DFT results

As measured, MgGeP2 (sphalerite, F-43m) has a density of 2.92 g/cm³ (298 K, X-ray). Within r²SCAN+rVV10, chalcopyrite magnesium germanium phosphide is found to have a density ρ of 3.02 g/cm3, an E_hull (compound itself excluded from the hull) of 12 meV atom⁻¹ and a cohesion energy of 3.64 eV/atom.

Within r2SCAN, L21 Ni₂NbGa(211) surface (spin-restricted) is found to have an E_vac − E_F of 4.4 eV.

Within r²SCAN+rVV10, ScHfSb [P4/nmm] is found to have a magnetic moment per atom of 0.0 μB/atom.

Within r2SCAN, PmCuOSe [P4/nmm] is found to have an E_f of -2.2 eV/atom.

Within r2SCAN, L21 Ni₂VAl is found to have a density ρ of 6.84 g/cm3, an E_hull (compound itself excluded from the hull) of 39 meV atom⁻¹, a cohesion energy of 4.78 eV/atom and a DOS at E_F of 0.76 per eV per atom.

monticellite (calcium magnesium orthosilicate) was studied in HSE06, where its theoretical E_g^dir equals 6.53 eV.

PtPb2 [I4/mcm] was studied in r2SCAN, where its E_f equals -0.2 eV/atom.

Within r2SCAN, Rh7B3 [P63mc] is found to have a mean atomic volume of 12 A^3/atom.

Within r²SCAN+rVV10, K2HgSnTe4 [I-42m] is found to have a K_0 of 21 GPa.

Within OFR2, RhPt3 [I4/mmm] is found to have a density ρ of 19.42 g/cm3 and a DOS at E_F of 2.02 per eV per atom.

orthorhombic perovskite gadolinium orthogallate was studied in r²SCAN, with HSE06's ε∞, where its highest phonon frequency at Γ with the non-analytical term correction equals 672 cm⁻¹ and its static birefringence Δn(0) equals 0.22.

Cr4SnS8 [F-43m] was studied in r2SCAN, where its E_f equals -0.9 eV/atom.

As measured, BiB3O6 (C2) has a refractive index of 1.757 (single crystal, at 1064 nm, least principal value, 298 K). Within r²SCAN, of the electrons alone, at long wavelengths, alpha-bismuth triborate is found to have a birefringence magnitude of 0.166 and a refractive index of 1.819.

defect chalcopyrite zinc gallium selenide was studied in r²SCAN+rVV10, where its r2SCAN-BTE κ_l ∥ a at 300 K equals 7.82 W/m·K, its κ_ph(300 K) parallel to b from the Peierls–Boltzmann equation at the r²SCAN level equals 7.82 W/m·K, its κ_ph ∥ c (300 K, BTE, r2SCAN) equals 10.15 W/m·K, its phonon MFP at 50% of cumulative κ_L at 300 K from the Boltzmann transport equation with r2SCAN equals 102.1 nm, its κ_L (avg., isotopically pure, 300 K, r2SCAN-BTE) equals 8.88 W/m·K and its fractional four-phonon contribution to the inverse lifetime of heat-carrying phonons at 300 K from Boltzmann transport theory at the r2SCAN level equals 7.3 %.

Within r²SCANh, Ba₃SeO₆ [R-3] is found to have an electronic dielectric constant of 3.78, a lowest optical phonon frequency at Γ of 57 cm⁻¹ and a highest phonon frequency at Γ with the non-analytical term correction of 721 cm⁻¹.

Within r2SCAN, HgCd₄S₅ [I-4m2] is found to have a r2SCAN-BTE κ_l ∥ a at 300 K of 2.86 W/m·K, a κ_ph(300 K) parallel to b from the Peierls–Boltzmann equation at the r²SCAN level of 2.86 W/m·K, a κ_ph ∥ c (300 K, BTE, r2SCAN) of 1.27 W/m·K, a phonon MFP at 50% of cumulative κ_L at 300 K from the Boltzmann transport equation with r2SCAN of 15.7 nm, a κ_L (avg., isotopically pure, 300 K, r2SCAN-BTE) of 2.38 W/m·K and a fractional four-phonon contribution to the inverse lifetime of heat-carrying phonons at 300 K from Boltzmann transport theory at the r2SCAN level of 31.4 %.

Y₄Pd₃Ga [Pmm2] was studied in r2SCAN, where its mean atomic volume equals 23 A^3/atom.

The (100) surface of YPo [Fm-3m] was studied in r2SCAN, where its surface energy σ equals 0.1 J m-2.

Within a fit to the RPA's screening (on r²SCAN's bands), apatite calcium fluoride phosphate is found to have an inverse screening length μ of 1.44 Å⁻¹.

Experiment gives YAlO3 (Pnma) a density of 5.37 g/cm³ (298 K, Ce-activated). YAlO₃ (yttrium orthoaluminate) [Pnma] was studied in r2SCAN, where its density ρ equals 5.35 g/cm3, its E_hull (compound itself excluded from the hull) equals -1 meV atom⁻¹ and its cohesion energy equals 6.88 eV/atom.

Within r²SCAN+rVV10, Na₂PdC₂ [P-3m1] is found to have a K_0 of 51 GPa.

Within r²SCAN, of the electrons alone, at long wavelengths, Mg₃CdS₄ [P-43m] is found to have a birefringence magnitude of 0.000 and a refractive index of 2.034.

Within r²SCAN+rVV10, Bi₂Te [P-3m1] is found to have a magnetic moment per atom of 0.0 μB/atom.

Within strained cells' stresses (r²SCAN+rVV10), Zn₄Se₃S [I-42m] (temperature: 900, bands: hse06, carriers: electrons, doping: 19) is found to have a longitudinal modulus M passed to AMSET of 112 GPa.

Within r2SCAN, LaCu₃Al₂ [Cmmm] is found to have a second-highest principal plasma energy divided by the highest of 0.88, a solar-weighted absorptance of a planar surface of 39 %, a daylight transmittance at a film thickness of 200 nm of 0.00 %, a −ε′/ε″ (555 nm) of 0.14, a R(555 nm) of 55 % and a 555 nm reflectivity contrast between light polarizations of 10 points.

Within r²SCAN+rVV10, soda niter (sodium nitrate) is found to have a magnetic moment per atom of 0.0 μB/atom.

Within r²SCAN+rVV10, Ac₂Cu [C2/m] is found to have an E_f of -0.1 eV/atom.

Within r2SCAN, inverse perovskite Ba₃GeO [Pnma] is found to have an electronic part of the relative permittivity at the r²SCAN level of 14.06.

HgCd₂Te₃ [Cc] was studied in r²SCAN+rVV10, where its r2SCAN-BTE κ_l ∥ a at 300 K equals 0.93 W/m·K, its κ_ph(300 K) parallel to b from the Peierls–Boltzmann equation at the r²SCAN level equals 0.80 W/m·K, its κ_ph ∥ c (300 K, BTE, r2SCAN) equals 0.91 W/m·K, its phonon MFP at 50% of cumulative κ_L at 300 K from the Boltzmann transport equation with r2SCAN equals 45.7 nm, its κ_L (avg., isotopically pure, 300 K, r2SCAN-BTE) equals 0.89 W/m·K and its fractional four-phonon contribution to the inverse lifetime of heat-carrying phonons at 300 K from Boltzmann transport theory at the r2SCAN level equals 32.6 %.

Within r²SCAN, from the Fermi surface, NaZr₃N₄ [R-3m] is found to have a directionally averaged Drude plasma energy of 3.15 eV.

Ni₅O₆ [C2/m] was studied in r²SCAN+U (remark: without scattering by spins), where its κ_ph,a (300 K, r2SCAN+U BTE) equals 12.08 W/m·K, its b-axis lattice thermal conductivity κ_l at T = 300 K from Boltzmann transport theory at the r²SCAN+U level equals 12.00 W/m·K, its κ_ph ∥ c (300 K, BTE, r2SCAN with Hubbard U) equals 11.94 W/m·K, its largest principal value of the r2SCAN+U BTE lattice thermal conductivity tensor at 300 K equals 12.10 W/m·K and its directionally averaged isotopically pure lattice thermal conductivity κ_lat at 300 K from the Boltzmann transport equation with r²SCAN+U equals 12.17 W/m·K.

Tl₂Cu₂SnTe₄ [Fmm2] was studied in r²SCAN's bands fitted to HSE06's (with spin-orbit coupling), where its E_g of the adopted band structure in HSE06 with spin-orbit interaction equals 0.58 eV.